{"compound": "AlCs2HF4", "space_group": "P4/mmm", "method": "DFT-LDA", "remark": "doubtful: it includes the strain energy of another functional's geometry", "E_mix (ref. Cs2AlF5 and Cs2AlH5, both P4/mmm) [meV atom⁻¹]": 24.09}